compound  space group  system  theory  E_vac − EF [eV]  experimental value
CsNiAs  Pnma  (101) surface  r²SCAN  1.77  -
KTa3SnSb4  P6/mmm  (0001) surface  r2SCAN+rVV10  3.08  -
CaLaSi(11-22) slab  P6₃/mmc, hexagonal  -  r²SCAN  2.62  -
Er5Pt3  I4/mcm  (101) surface  r²SCAN  3.41  -
NiSi₂(1 1 0) slab  Fm-3m, cubic  spin polarization neglected  GGA-PBE  4.59  NiSi2 (Fm-3m): work function 5.03 eV
ZrAsSe(0 0 1) slab  P4/nmm, tetragonal  -  r2SCAN+rVV10  4.56  -
BaPdHg(0001) slab  P6₃/mmc, hexagonal  -  r²SCAN  1.84  -
Dy3Ag4Ge4  Immm  (114) surface  r²SCAN  4.14  -
antiperovskite La3InO  Pm-3m  (110) surface  r2SCAN+rVV10  2.80  -
tetragonal ThAs₂(0 0 1) slab  -  -  r²SCAN  5.19  -
La₂Sc₂Ru₃H₂(0 0 1) slab  I4/mmm, tetragonal  -  r²SCAN  2.77  -
LuTi2Ge  Cmcm  (010) surface  r²SCAN  2.80  -
YNi₂Si₂(1 0 1) slab  I4/mmm, tetragonal  spin polarization neglected  r²SCAN  3.34  -
ThHfAs(0 0 1) slab  I4/mmm, tetragonal  -  r²SCAN  2.81  -
MgNiGa₂(1 1 2) slab  Cmcm, orthorhombic  spin polarization neglected  r²SCAN  4.23  -
Hf₂Pb(1 0 3) slab  I4/mmm, tetragonal  -  r2SCAN+rVV10  4.23  -
CsIrGe(0001) slab  P6₃/mmc, hexagonal  -  r²SCAN  1.00  -
ThRu(1 0 0) slab  Pm-3m, cubic  -  r2SCAN+rVV10  3.82  -
CaPtAl₄Si₂(10-14) slab  R-3m, rhombohedral  -  r²SCAN  4.07  -
CsCl-type PdBe(1 1 0) slab  -  -  GGA-PBE  5.03  -
PaSi(1 1 1) slab  Cmcm, orthorhombic  -  r²SCAN  3.60  -
CaBe2Ge2-type BaPt₂As₂(1 1 1) slab  -  -  r²SCAN  3.68  -
VGa4  Im-3m  (110) surface  r²SCAN  4.29  -
Ca₃Au(0 1 1) slab  Pnma, orthorhombic  -  GGA-PBE  2.77  -